Simulation summary

Task: estimate the r²SCAN result for tantalum on the silicon site at the undissociated screw dislocation in SiC in F-43m, No. 216 (Burgers vector 1/2⟨110⟩, line along ⟨110⟩, core structure: glide set, reconstructed with a double period, one defect per 12.3 Å of line) (remark: this method missed its lab check in Si).
Answer: binding energy to the dislocation in charge state +1 (positive = attractive) 1.22 eV

Task: estimate the RPBE//rev-vdW-DF2 result for the elementary step HCOOH* → COOH* + H* on EtCp-covered Mo(110) (2.3 EtCp nm⁻²) (in-plane cell area 1.75 nm²) (remark: the barrier may be far too high, as the path may not begin at the reactant's lowest pose; any barrier to entering the layer is left out).
Answer: saddle-point energy with respect to the gaseous reactant 0.26 eV

Q: What does harmonic transition-state theory on r2SCAN+rVV10//rev-vdW-DF2 give for *HCOOH + *F → *HCOO + *HF on Ir(100) (remark: the same calculation in rev-vdW-DF2 missed its lab check on barriers)?
A: The 300 °C reverse rate constant per site at unit coverages, log10(k/s⁻¹) is 8.4.

Task: estimate the PBEsol result for the band of the Si-H stretch of SiH2 bonded to N and O (the higher in wavenumber of 2 such; one mode per cell) at the reacting site before the step O-SiH2(NEt2)* + H2O → O-SiH2(OH)* + HNEt2 (earlier: SiH2(NEt2)2 binds at O-H and loses NEt2 as HNEt2) on amorphous InGaZnO4 with 6.9 OH per nm² (1.2 nm² cell) (remark: not checked against measurements; one small patch, and a learned potential made the glass).
Answer: infrared intensity I⊥ (per cell, field perpendicular to the surface plane) 1.0 km/mol

Q: What does r2SCAN+rVV10 give for RuCpEt(CO)2 adsorbed on bare Cu(111) (not dissociated, surface concentration 1.14E14 cm-2)?
A: The slab deformation energy is 0.12 eV, the energy cost of distorting the adsorbate from its free geometry to its adsorbed geometry is 1.79 eV, the interaction energy between the deformed adsorbate and the deformed surface is -2.75 eV and the non-local dispersion part of the adsorption energy is -0.92 eV.

Task: estimate the HSE06 ΔSCF on r2SCAN geometries result for a metal with a share of the trapped electrons at an O vacancy holding one H (charge -1; with two electrons trapped on metals) in amorphous In-Ga-Zn oxide (In:Ga:Zn = 1:1:4) (remark: not checked against measurements; a learned potential made the glass; without the cell's charged background, about 0.2 eV higher per unit of positive charge; most sites may ionize in a larger cell; some sites include a lasting rearrangement of the glass; most sites are probably less stable than at charge +1).
Answer: In 3d BE shift vs. the defect-free film's In mean (average of 15 In sites) -0.57 eV, In 3d CLS (min. of 15 In sites, site BE minus average In BE in the defect-free film) -1.16 eV, highest indium 3d binding-energy shift among the 15 sites occupied by indium, with that element's mean in the defect-free film taken as zero -0.02 eV, In 3d core-level shift (CLS) averaged over the 5 sites with 3 O as bonded neighbours and referenced to the mean In binding energy in the defect-free film -0.52 eV, In 3d core-level shift (CLS) averaged over the 7 sites with 4 O as bonded neighbours and referenced to the mean In binding energy in the defect-free film -0.66 eV and Zn 2p BE shift vs. the defect-free film's Zn mean (average of 14 Zn sites) -0.04 eV

Task: estimate the rev-vdW-DF2 result for the band of the antisymmetric N-H stretch of weakly hydrogen-bonded NH2 bonded to Si (one mode per cell) at the reacting site after the step N-H* + Hf(NMe2)4 → N-Hf(NMe2)3* + HNMe2 on β-Si3N4(10-10) covered with NH2 (4.5 nm⁻²) and NH (4.5 nm⁻²) (in-plane cell area of 1.3 nm²) (remark: the product may have lower forms).
Answer: average length of the stretching bonds 1.026 angstrom

Task: estimate the HSE06 + one-dimensional multiphonon theory result for a complex of H in an interstitial position and Ti at the Hf position in baddeleyite-type HfO2 (spin state with total moment 1 μB for defect charge 0 and 0 μB for defect charge -1, metastable form of the defect at charge 0) (remark: one charge is never the lowest (negative U); a lower electronic state was found; one vibration describes it poorly; the host also self-traps holes; other routes probably dominate; such values missed their lab check badly, and real capture can be far faster).
Answer: σp (direct multiphonon, 300 K, q = -1) 7.1e-18 cm², σp (direct multiphonon, 150 K, q = -1) 9.6e-18 cm², σp (direct multiphonon, 450 K, q = -1) 9.7e-18 cm², Cp (300 K, direct multiphonon capture, defect charge q = -1 before capture) 4.7e-11 cm³/s and Ea of the hole-capture cross-section σp(T) around 300 K (initial charge state q = -1) 0.01 eV

Q: What does HSE06 ΔSCF on HSE06+D3(BJ) geometries give for an O atom (bonded to 2 Hf at 1.93 to 1.96 Å with an angle of 139°; 3.7 Å from the defect's centre; 6.6 Å into the amorphous HfO2 from the other interface) at an O vacancy (charge 0; 6.2 Å into the amorphous HfO2 from the interface) in a stack of amorphous HfO2 on single-layer WS2 (remark: atoms' shifts narrowly missed their lab check; one small model of the interface)?
A: The O 1s core-level shift relative to the same atom in the defect-free structure is -0.10 eV.

Q: What does rev-vdW-DF2//r2SCAN+rVV10 give for the etch step *RuF4 + *F → RuF5(g) (the Ru is an adatom, and takes F from the terrace) on Ru(10-10) with 4.4×10¹⁴ F/cm² on its terrace (surface area of 0.92 nm² per cell) (remark: not checked against measurements; its electronic state is in doubt; other bonds change too; r2SCAN+rVV10's magnetism here may be an artefact)?
A: The energy of reaction to the adsorbed products, desorption energy not included is 0.15 eV.

Task: estimate the r2SCAN ΔSCF on r2SCAN+rVV10 geometries result for an O atom (bonded to Mo; accepting an H bond from N; one of 2 alike) of intact adsorbed MoO2Cl2 on AlN(10-10) with one NH2 on each surface Al atom and one H on each surface N atom (areal coverage of 1.08 per square nanometer) (remark: not checked against measurements; less sure, as electrons probably drifted into a level that the hole pulls down).
Answer: O 1s core-level shift (CLS) from the line of O bound to Mo in gas-phase MoO2Cl2 -3.66 eV and final-state effect on the O 1s core-electron binding energy shift from O bonded to Mo in gaseous MoO2Cl2 -1.40 eV

Task: estimate the rev-vdW-DF2 result for a bilayer of PtSSe (Se-Pt-S from the bottom) on H-MoTe2 in AbA CaB stacking (stacking sequence read from the bottom up, capital letters denote anions, lattice-matched by strain) (remark: not checked against measurements; sensitive to the choice of valence shells).
Answer: E_rel (reference: AbA BcA stacking) 2.99 meV per unit cell and interlayer separation measured between the facing planes of atoms 3.220 angstrom

Task: estimate the binary-encounter-Bethe (BEB) theory on G0W0 levels//ωB97X-D3(BJ) result for gaseous Si(SiCl3)Cl2 (name: dichloro(trichlorosilyl)silicon) (remark: not checked against measurements).
Answer: electron energy E_max at peak ionization cross section 66 eV

Q: What does r²SCAN give for Ag at the Te position in α-TeO2?
A: The Ag–O nearest-neighbour bond length for charge +1 is 2.12 angstrom, the displacement of Ag from the lattice site in charge state +1 is 0.38 angstrom, the Ag–O nearest-neighbour bond length for charge -1 is 2.03 angstrom, the displacement of Ag from the lattice site in charge state -1 is 0.58 angstrom, the Ag–O nearest-neighbour bond length for charge -2 is 2.11 angstrom and the displacement of Ag from the lattice site in charge state -2 is 0.45 angstrom.

Task: estimate the PBEsol on HSE06 geometries result for a complex of Zn at the In position and F at the O position in bixbyite In2O3 (charge +1, spin 1/2, on the In site with 6 O at a mean 2.19 Å, about C1 symmetry, nucleus: O with 1 Zn at 2.06 Å and 3 In at 2.22 to 2.38 Å, with the most spin).
Answer: a_iso(¹⁷O) -26.9 MHz, A_dip(¹⁷O) (A∥ = A_iso + 2A_dip) -48.6 MHz, ¹⁷O NQCC -5.94 MHz and atomic spin population (Voronoi partitioning) 0.319 electrons

Q: What does HSE06 ΔSCF on HSE06+D3(BJ) geometries give for an O atom (bonded to 2 Al at 1.70 to 1.71 Å with an angle of 111°; 0.0 Å from the defect's centre; 1.6 Å into the amorphous Al2O3 from the interface) at an O dangling bond (backed by two Al) (charge -1; 1.6 Å into the amorphous Al2O3 from the interface) in a stack of amorphous Al2O3 on monolayer MoS2 (remark: atoms' shifts narrowly missed their lab check; one small model of the interface)?
A: The oxygen 1s binding energy minus its average over the interior of the amorphous Al2O3 lacking the defect is -2.42 eV.

Task: estimate the r2SCAN+rVV10 result for a V atom (in Cl2OV; bonded to O and 2 Cl, and to 3 O of the surface) of the adsorbed product of the step O-H* + VOCl3 → O-VOCl2* + HCl on hydroxylated α-Al2O3(0001), with 15.3 bridging OH per nm² (coverage 0.73 per nm²) (remark: the product may have lower forms).
Answer: bond length d(V-O) 1.58 angstrom, shortest V–Cl bond 2.24 angstrom, longest V–Cl bond 2.29 angstrom, length of the shortest bond from vanadium to surface oxygen 1.79 angstrom, longest V–O bond length to the surface 2.31 angstrom and z − z(top heavy atom of the adsorbate-free surface) 1.5 angstrom

Task: estimate the CCSD(T)//ωB97X-D3(BJ) result for the exchange reaction HfH2(CH3O)2(g) + SiH4(g) → HfH3(CH3O)(g) + SiH3OCH3(g) (remark: not checked against measurements; the saddle lies below the separated products; its basis overbinds saddles with such heavy atoms, so the barrier is probably too low).
Answer: ΔH‡(298 K) relative to separated reactants on the singlet surface 56.2 kJ mol⁻¹

Task: estimate the r²SCAN result for Cu at the Si position in Mo3Si in Pm-3n, No. 223 (chemical potentials bounded by the elemental phases or spontaneous vacancy formation, competing compounds not considered) (remark: not checked against measurements).
Answer: solution energy of Cu under Mo-rich conditions, relative to bulk Cu 0.17 eV and solution energy of Cu under Si-rich conditions, relative to bulk Cu 1.50 eV

Task: estimate the r2SCAN with HSE06 band edges result for Ag in an interstitial position in ordered Sc0.125Al0.875N in Cm, No. 8 (atomically ordered alloy) (remark: a lower state may be missing; a further charge may be stable; a charge may not be stable; the carriers may be the host's own).
Answer: most positive stable charge state 3 e

Task: estimate the TASK result for an O vacancy with added H near the interface of SiO2 on the polar faces of 4H-SiC (2.6 Å into the amorphous SiO2 from interface 1, the Si face (0001) of 4H-SiC against SiO2) (remark: one site in one model; the passivant doesn't stay bonded at the defect; the same calculation in HSE06 missed its lab check).
Answer: (+1/0) charge transition level above the VBM of 4H-SiC 0.90 eV and (0/-1) charge transition level above the VBM of 4H-SiC 2.16 eV

Task: estimate the PBEsol ΔSCF on r2SCAN+rVV10 geometries result for a Hf atom (in C8H24HfN4; bonded to 4 N, and to Cl of the surface) of reacted Hf(NMe2)4 (turned into C8H24ClHfN4 (with Cl from the slab, on Ge)) on Ge(100)-(2×1), with one Cl on each dimer atom (coverage 0.78 per nm²) (remark: not checked against measurements; other products may be lower; less sure for a transition metal in a compound).
Answer: XPS chemical shift of Hf 4f7/2 with respect to Hf bonded to 4 N in TDMAHf vapor 0.42 eV

Q: What does LAK on r2SCAN geometries give for an O atom (bonded to 2 In and 2 Zn; 3.43 Å from the defect) at interstitial H (charge -1; as a hydroxyl; nearest metals Zn at 2.4 Å, In at 2.5 Å, Zn at 2.8 Å, Zn at 2.8 Å and Zn at 2.9 Å) in amorphous indium-zinc oxide (2:1 In:Zn) (remark: such values missed their lab check; a learned potential made the glass; it may ionize in a larger cell; metals trap two of the electrons, and in HSE06 such forms are almost never as stable as charge +1; includes a lasting rearrangement of the glass; the sign means little, as η is near 1)?
A: The oxygen-17 quadrupolar coupling C_Q is 2.55 MHz.

Q: What does r2SCAN molecular dynamics give for one impact of a neutral 25 eV Xe atom on amorphous SiO2 with a free OH surface concentration of 1.4 × 10¹⁴ cm⁻² (perpendicular impact on a slab at 0 K, lateral offsets of 0.34 Å from O lying 0.6 Å below the uppermost host atom and 1.46 Å from Si lying 1.2 Å below it, depth negative above that atom) (remark: the total energy wasn't well conserved; one trajectory, not a mean; a learned potential made the glass)?
A: The instantaneous slab kinetic energy (t = 64.3 fs) is 6.55 eV, the instantaneous slab kinetic energy (t = 85.3 fs) is 5.31 eV, the instantaneous slab kinetic energy (t = 176.8 fs) is 5.70 eV, the instantaneous slab kinetic energy (t = 295.3 fs) is 8.53 eV, the instantaneous slab kinetic energy (t = 416.8 fs) is 6.49 eV and the instantaneous slab kinetic energy (t = 578.8 fs) is 4.32 eV.